DFT results

CSi5 (space group P3m1)
functional: PBE+D2
electronic density of states near the Fermi level (within about 0.2 eV): 0.096 states/eV per atom

NbRuO4 (space group Cmmm)
functional: DFT (r2SCAN)
electronic density of states near the Fermi level (within about 0.2 eV): 0.568 states/eV per atom

MoSi3C4 (space group P3m1), shear strain of +1.5% between the [11-20] and [1-100] directions
functional: GFN1-xTB (tight binding)
electronic density of states near the Fermi level (within about 0.2 eV): 0.426 states/eV per atom
strain energy: 0.688 meV atom⁻¹
shear stress τ: 1.280 GPa

Ni3In2Sb2 (space group C2/m), +3% (001) biaxial strain, out-of-plane dimension fixed
functional: DFT (PBEsol)
electronic density of states near the Fermi level (within about 0.2 eV): 0.418 states/eV per atom
strain energy: 20.68 meV atom⁻¹
mean in-plane stress σ∥ (positive = tensile): 5.892 GPa

Ga2B2N3P (space group Pmm2), pressure: 8 GPa
functional: PBE+D3(BJ)
electronic density of states near the Fermi level (within about 0.2 eV): 0.184 states/eV per atom

Au3Ag2 (space group P-3m1), cell parameters taken from Au3In2
functional: DFT (PBEsol)
electronic density of states near the Fermi level (within about 0.2 eV): 0.289 states/eV per atom

TaWS4, sheet
functional: DFT (PBEsol)
electronic density of states near the Fermi level (within about 0.2 eV): 0.407 states/eV per atom

K5NBr2 (space group P4/mmm), at 1 GPa
functional: DFT (PBE)
remark: doubtful
electronic density of states near the Fermi level (within about 0.2 eV): 0.157 states/eV per atom

Cu2NiSn (space group Amm2), (001) biaxial strain, ε = +2%
functional: DFT (r2SCAN)
electronic density of states near the Fermi level (within about 0.2 eV): 0.408 states/eV per atom

Hf2Ta3C5 (space group R-3m), (0001) biaxial strain, ε = +1%
functional: DFT (PBEsol)
electronic density of states near the Fermi level (within about 0.2 eV): 0.278 states/eV per atom
strain energy: 4.334 meV atom⁻¹
mean in-plane stress σ∥ (positive = tensile): 6.026 GPa

Sr2RuSnO6 (space group I4/m), uniaxial strain ∥ [110]: -0.75%
functional: DFT (PBE)
remark: not the ground state
electronic density of states near the Fermi level (within about 0.2 eV): 0.446 states/eV per atom
DOS spin polarization near EF: -99.72 %
largest atomic spin magnetic moment: 1.410 μB
strain energy: 0.648 meV atom⁻¹
uniaxial stress (tension positive): -1.445 GPa

NbMoCN (space group P3m1)
functional: WC
electronic density of states near the Fermi level (within about 0.2 eV): 0.314 states/eV per atom

B1 niobium(IV) carbide
functional: DFT-LDA
electronic density of states near the Fermi level (within about 0.2 eV): 0.373 states/eV per atom
mean magnitude of the group velocity on the Fermi surface: 7.995 10⁵ m/s

TiTaSi2 (space group Immm), (010) biaxial strain, ε = +1%
functional: DFT-LDA
electronic density of states near the Fermi level (within about 0.2 eV): 0.515 states/eV per atom
mean magnitude of the group velocity on the Fermi surface: 5.312 10⁵ m/s

SbTe4 (space group P4/mcc), (001) biaxial strain, ε = -2.25%
functional: DFT (r2SCAN)
remark: doubtful
electronic density of states near the Fermi level (within about 0.2 eV): 0.275 states/eV per atom

copper(I) gallium oxide (CuGaO2) (space group P4mm)
functional: LDA (VWN)
electronic density of states near the Fermi level (within about 0.2 eV): 0.344 states/eV per atom
mean magnitude of the group velocity on the Fermi surface: 5.304 10⁵ m/s

NbWO5 (space group I4mm), at 20 GPa
functional: optB88-vdW
electronic density of states near the Fermi level (within about 0.2 eV): 0.171 states/eV per atom

ZrTaNb2N4 (space group P3m1), (0001) biaxial strain, ε = -1.2%
functional: DFT-LDA
electronic density of states near the Fermi level (within about 0.2 eV): 0.188 states/eV per atom
strain energy: 7.213 meV atom⁻¹
mean in-plane stress σ∥ (positive = tensile): -9.326 GPa

Cu6InSn (space group P4/mmm), (001) biaxial strain, ε = +1%
functional: PW91
electronic density of states near the Fermi level (within about 0.2 eV): 0.305 states/eV per atom
mean in-plane stress σ∥ (positive = tensile): 1.323 GPa

In4GaAsSb4 (space group R3m)
functional: DFT-LDA
electronic density of states near the Fermi level (within about 0.2 eV): 0.050 states/eV per atom

PdNi2 (space group C2/c), +1.6% biaxial strain in the (010) plane
functional: DFT (PBEsol)
electronic density of states near the Fermi level (within about 0.2 eV): 1.640 states/eV per atom
DOS spin polarization near EF: -81.15 %
largest atomic spin magnetic moment: 0.793 μB
strain energy: 6.844 meV atom⁻¹
mean in-plane stress σ∥ (positive = tensile): 5.951 GPa

Cr2PAs (space group P-6m2)
functional: DFT (PBEsol)
electronic density of states near the Fermi level (within about 0.2 eV): 0.674 states/eV per atom
DOS spin polarization near EF: 24.78 %
largest atomic spin magnetic moment: 2.079 μB

Cr3NiPb4 (space group P-3m1)
functional: DFT-LDA
remark: doubtful
electronic density of states near the Fermi level (within about 0.2 eV): 0.676 states/eV per atom
DOS spin polarization near EF: -10.19 %
largest atomic spin magnetic moment: 3.896 μB

AuBi3 (space group Pm-3m)
functional: DFT (PBE)
remark: doubtful
electronic density of states near the Fermi level (within about 0.2 eV): 0.559 states/eV per atom
mean magnitude of the group velocity on the Fermi surface: 5.823 10⁵ m/s
total energy with respect to the Fm-3m structure: 10.85 meV atom⁻¹

PbGeS2Se2, sheet, +0.8% equibiaxial in-plane strain
functional: DFT (PBEsol)
electronic density of states near the Fermi level (within about 0.2 eV): 0.262 states/eV per atom

CsYMg8 (space group C2/m)
functional: DFT (r2SCAN)
electronic density of states near the Fermi level (within about 0.2 eV): 0.760 states/eV per atom

Ge2PbC3 (space group P3m1), -0.75% uniaxial strain along [0001]
functional: DFT (r2SCAN)
electronic density of states near the Fermi level (within about 0.2 eV): 0.126 states/eV per atom
strain energy: 0.611 meV atom⁻¹
uniaxial stress (tension positive): -1.912 GPa

Ta2VMn (space group P2/m), +2% (001) biaxial strain, out-of-plane dimension fixed
functional: SCAN
electronic density of states near the Fermi level (within about 0.2 eV): 0.966 states/eV per atom
mean magnitude of the group velocity on the Fermi surface: 3.735 10⁵ m/s

In2Al5 (space group I4/mmm)
functional: DFT (PBE)
electronic density of states near the Fermi level (within about 0.2 eV): 0.398 states/eV per atom

GaAlNAs (space group Pmm2), cell parameters taken from GaAlNP
functional: DFT (PBE)
electronic density of states near the Fermi level (within about 0.2 eV): 0.143 states/eV per atom

TiReSe4 (space group P-6m2)
functional: DFT (PBE)
electronic density of states near the Fermi level (within about 0.2 eV): 0.703 states/eV per atom
DOS spin polarization near EF: 11.76 %
largest atomic spin magnetic moment: 0.178 μB

Ni2AsI, sheet
functional: DFT-LDA
electronic density of states near the Fermi level (within about 0.2 eV): 1.600 states/eV per atom
largest atomic spin magnetic moment: 0.000 μB